Computed values

BeP2 (P21/c), +1% biaxial strain parallel to (010) / DFT (LDA) / theoretical Eg: 1.01 eV
Mg7CuO8 (R-3m), P = 5 GPa / DFT (PBEsol) / theoretical Eg: 0.00 eV
VFeRhPt (Pmmm), P = 6 GPa / LAK (remark: doubtful) / theoretical Eg: 0.00 eV
Ti2PdNiSi4 (Pm) / DFT (LDA) / theoretical Eg: 0.00 eV
MgIn2Se2Te2 (C2), -3.6% biaxial strain in the (001) plane / GW (G0W0 from HSE06) / theoretical Eg: 2.15 eV
Pb2SnHgS4 (P2/m) / hybrid DFT (HSE06) / theoretical Eg: 0.00 eV
Ba2CdAs2 (Ibam) / DD-RSH-CAM / theoretical Eg: 1.28 eV
VTe2 (P-6m2), ferromagnetic order / rev-vdW-DF2 / theoretical Eg: 0.00 eV